Q: What does r²SCAN shifted to the HSE06 gap + spin-orbit coupling give for Bi2CuNbO6 (space group No. 14)?
A: The long-wavelength refractive index is 2.56, the high-frequency dielectric constant is 6.56, the refractive index n (λ = 589 nm) is 2.80, the long-wavelength Δn is 0.113, the double refraction for 589 nm light is 0.153 and the direct absorption edge (α = 1 μm⁻¹) is 2.40 eV.

Task: estimate the DFT (r2SCAN) result for Ti4Fe2In5 (space group P2/m).
Answer: fractional change in magnetic moment per fractional change in volume 2.83 and bulk modulus (K) 92.2 GPa

Task: estimate the r²SCAN+U result for WO(AsO4) (space group No. 15).
Answer: enthalpy of formation -1.74 eV atom⁻¹

Q: What does r²SCAN+U+rVV10 give for Tl2CuCrBr6 (space group No. 225)?
A: The mean energy of the filled chromium 3d states measured from the valence band edge is -2.69 eV, the number of electrons in occupied 4p states per Br atom is 5.4 and the mean energy of the filled bromine 4p states measured from the valence band edge is -2.57 eV.

Q: What does DFT (r2SCAN) give for the 99Ru Mössbauer spectrum of LaRu4Sb12 (space group Im-3)?
A: The δ(Ru) relative to metallic Ru is -0.51 mm/s, the electric quadrupole interaction parameter eQV_zz for ruthenium is 0.40 mm/s, the electric field gradient Vzz at Ru is 5.22 ×10²¹ V/m² and the EFG asymmetry parameter η at the Ru site is 0.00.

Q: What does DFT (r2SCAN) give for BaScPd2Ga2 (space group No. 164)?
A: The L* (CIELAB colour) is 75, the redness (a*) is 7, the b* is 1 and the chroma in the CIE L*a*b* colour space is 7.

Q: What does DFT (r2SCAN) give for Sc6WBi2 (space group No. 189)?
A: The enthalpy of formation is -0.42 eV atom⁻¹.

Q: What does DFT (r2SCAN) give for ThScZn2Ga2 (space group No. 164)?
A: The modulus of the scandium nuclear quadrupole coupling e²Qq/h is 9.36 MHz, the max. NQR freq. (Sc) is 2.00 MHz, the electric field gradient Vzz at Zn is 4.59 ×10²¹ V/m², the EFG asymmetry parameter η at the Zn site is 0.00, the modulus of the zinc nuclear quadrupole coupling e²Qq/h is 13.6 MHz and the max. NQR freq. (Zn) is 4.07 MHz.

Task: estimate the DFT (r2SCAN) result for Mg3Pd12Pt (space group P4/mmm).
Answer: L* (CIELAB colour) 83, redness (a*) 3, b* 3 and chroma in the CIE L*a*b* colour space 4

Q: What does DFT (r2SCAN) give for Ni5PdP2 (space group No. 71)?
A: The imaginary part of the interband dielectric function at 3 eV is 14 and the imaginary part of the interband dielectric function at 5 eV is 6.5.

Q: What does DFT (r2SCAN) give for ZrTi2Fe (space group No. 123)?
A: The reflectance at 450 nm is 54 %, the reflectance at 550 nm is 57 %, the reflectance at 633 nm is 57 % and the reflectance at 650 nm is 58 %.

Task: estimate the DFT (r2SCAN) result for Nb4Mo3Mn (space group No. 123).
Answer: maximum sphere-projected spin moment 2.75 μB

Q: What does DFT (r2SCAN) give for Ta6Zn7 (space group No. 166)?
A: The electronic density of states at the Fermi level N(EF) is 0.33 per eV per atom.

Q: What does r²SCAN+U give for Na2LiMnCl6 (space group No. 1)?
A: The E_VBM − E_VBM(opposite spin) is 0.56 eV and the energy separation between the spin-up and spin-down conduction band minima is 2.63 eV.

Task: estimate the DFT (r2SCAN) result for GaAlP2 (space group R3m).
Answer: G 54.4 GPa, elastic modulus (E) 136 GPa, Poisson coefficient 0.25, mass per unit volume 3.22 g/cm³, bulk modulus (K) 89.0 GPa and Ranganathan–Ostoja-Starzewski anisotropy index 0.46

Task: estimate the DFT (r2SCAN) result for Sc3B4 (space group Immm).
Answer: mass per unit volume 3.53 g/cm³

Q: What does r²SCAN+U give for LiPuBr5 (space group C2/c)?
A: The net spin moment is 0.57 Bohr magnetons per atom.

Q: What does r²SCAN+rVV10 give for Na3Li2TlI6 (space group No. 12)?
A: The enthalpy of formation is -1.28 eV atom⁻¹.

Task: estimate the r²SCAN+rVV10 result for C30H28Cl2N4O2Pt (space group P-1).
Answer: enthalpy of formation -0.06 eV atom⁻¹

Task: estimate the DFT (r2SCAN) result for RbTcF8 (space group No. 129).
Answer: enthalpy of formation -2.23 eV atom⁻¹

Q: What does DFT (r2SCAN) give for ScHf4TaGe4 (space group No. 83)?
A: The 3d-projected local density of states at the Fermi level per eV per scandium atom is 1.22, the 5d-projected local density of states at the Fermi level per eV per hafnium atom is 0.74, the 5d-projected local density of states at the Fermi level per eV per tantalum atom is 0.85, the 4s-projected local density of states at the Fermi level per eV per germanium atom is 0.007 and the 4p-projected local density of states at the Fermi level per eV per germanium atom is 0.11.

Q: What does r²SCAN+rVV10 give for rubidium hexaiodopalladate(IV) (space group No. 225)?
A: The L* (CIELAB colour) is 39, the redness (a*) is 34, the b* is -12 and the chroma in the CIE L*a*b* colour space is 36.

Task: estimate the DFT (r2SCAN) result for Ga2Al (space group C2/m).
Answer: plasma energy 10.42 eV, square root of the mean-square Fermi velocity 14.9 ×10⁵ m/s, ρλ 7.15 ×10⁻¹⁶ Ω m², min. plasma freq. 10.28 eV, maximum plasma frequency 10.59 eV and ρλ product along the best axis 6.99 ×10⁻¹⁶ Ω m²

Task: estimate the DFT (r2SCAN) result for CaPd6Ga12 (space group No. 166).
Answer: electronic density of states at the Fermi level N(EF) 0.20 per eV per atom

Task: estimate the r²SCAN+rVV10 shifted to the HSE06 gap result for MgS (space group Pm-3n).
Answer: direct absorption edge (α = 10 μm⁻¹) 5.65 eV, 589 nm absorption coefficient due to k-conserving transitions 0.00 per μm and maximum theoretical PV efficiency for a 0.5-micrometer-thick absorber (direct absorption only) 0.0 %

Q: What does DFT (r2SCAN) give for MnV3Se6 (space group No. 146)?
A: The first-neighbor distance r(V–Se) is 2.51 Å and the first-neighbor distance r(Mn–Se) is 2.54 Å.

Q: What does r²SCAN+rVV10 shifted to the HSE06 gap give for CoTaTe2 (space group No. 156)?
A: The theoretical E_onset − Eg is 0.29 eV, the direct absorption edge (α = 10 μm⁻¹) is 1.13 eV, the 589 nm absorption coefficient due to k-conserving transitions is 25 per μm and the maximum theoretical PV efficiency for a 0.5-micrometer-thick absorber (direct absorption only) is 22.1 %.

Task: estimate the DFT (r2SCAN) result for YGe (space group No. 63).
Answer: resistivity–mean free path product along the worst axis 32.0 ×10⁻¹⁶ Ω m² and current spin polarisation P -4 %

Task: estimate the DFT (r2SCAN) result for Ba2Cu3Au (space group No. 69).
Answer: plasma energy 3.67 eV, square root of the mean-square Fermi velocity 5.92 ×10⁵ m/s, ρλ 23.0 ×10⁻¹⁶ Ω m², min. plasma freq. 3.30 eV, maximum plasma frequency 3.97 eV and ρλ product along the best axis 20.6 ×10⁻¹⁶ Ω m²

Q: What does DFT (r2SCAN) give for Yb2Pt2Pb (space group No. 127)?
A: The number of electrons in occupied 5d states per Yb atom is 1.9, the occupied Yb 5d band center relative to the Fermi level is -3.35 eV, the number of electrons in occupied 4f states per Yb atom is 13.7, the occupied Yb 4f band center relative to the Fermi level is -0.34 eV, the number of electrons in occupied 5d states per Pt atom is 9.1 and the occupied Pt 5d band center relative to the Fermi level is -3.12 eV.

Task: estimate the r²SCAN+rVV10 shifted to the HSE06 gap result for PtICl3 (space group No. 12).
Answer: long-wavelength refractive index 2.74, high-frequency dielectric constant 7.52, refractive index n (λ = 589 nm) 3.61, long-wavelength Δn 0.376, double refraction for 589 nm light 1.022 and direct absorption edge (α = 1 μm⁻¹) 1.73 eV

Task: estimate the r²SCAN+rVV10 result for BaBiAs (space group No. 12).
Answer: mean atomic volume 35.3 Å³ per atom